Compound, Space group, System, Theory, Remark, Result
orthorhombic CN₃Nb₂Zr₂, No. 65, -, HSE06, -, density of states within about 0.2 eV of the Fermi energy 0.267 states/eV per atom
Ta4Ni5Ir3, C2/m, -, LDA, -, formation energy per atom -0.34 eV/atom
tetragonal GeNbTi, No. 139, -, LDA, doubtful: it includes the strain energy of another functional's geometry, formation energy per atom -0.57 eV/atom
ScMoN3, Cmcm, -, M06-SX, -, computed electronic band gap 1.66 eV
SrLi2O2, I41/amd, -, r2SCAN, without LO-TO splitting, highest phonon wavenumber at q = 0 (without LO–TO splitting) 763 cm-1
trigonal Al₂LaSi₂, No. 164, under biaxial strain of +3% in the (0001) plane, r2SCAN, -, unit-cell parameter a 4.353 Å; unit-cell edge length c 6.887 Å; mass per unit volume 3.660 g/cm^3; ⟨dNN⟩ 2.638 Å; shortest Si–neighbor distance in the first coordination shell 2.511 Å; longest Si bond length in the first coordination shell 2.582 Å
BaSrMgB2S6, Cm, -, r2SCAN, -, softest optical mode frequency at q = 0 (negative if unstable) -44.11 cm-1; average ε∞ 4.680; zero-frequency electronic refractive index (directional average) 2.163
Sc3YAlN5, I4mm, -, PBEsol, without LO-TO splitting, highest phonon wavenumber at q = 0 (without LO–TO splitting) 776 cm-1
LiAgIn2Se2S2, C2, -, LAK, doubtful: it includes the strain energy of another functional's geometry, ΔE_mix vs. I-4 LiAgIn₂S₄ and I-4 LiAgIn₂Se₄ 4.672 meV/atom
cubic CuInLa₂, No. 225, -, r2SCAN+SOC, -, computed electronic band gap 0.00 eV
orthorhombic As₂Cd₃PRbZn, No. 25, -, optB88-vdW, without LO-TO splitting, highest phonon wavenumber at q = 0 (without LO–TO splitting) 249 cm-1
hcp Cd, -, -2.25% axial strain in the [11-20] direction, HSE06, -, density of states within about 0.2 eV of the Fermi energy 0.274 states/eV per atom
orthorhombic ordered Cs₀.₅Li₀.₅I, No. 71, -, vdW-DF, -, cell volume per atom 43.7 A^3/atom
tetragonal AlPS₄, No. 82, under biaxial strain of +1% in the (001) plane, PBEsol, -, softest optical mode frequency at q = 0 (negative if unstable) 100.4 cm-1; average lattice thermal conductivity at 300 K 5.683 W/m-K; 300 K lattice thermal conductivity (LTC) transverse to the c axis 5.367 W/m-K; lattice thermal conductivity in the c direction at 300 K 6.314 W/m-K; directionally averaged lattice thermal conductivity at 300 K without isotope scattering 5.721 W/m-K
orthorhombic CsHg₂Li₂RbSe₄, No. 35, -, PBEsol+SOC, doubtful: it includes the strain energy of another functional's geometry, formation energy per atom -0.87 eV/atom
TiMnIrSn, F-43m, -, r2SCAN, -, cell volume per atom 14.9 A^3/atom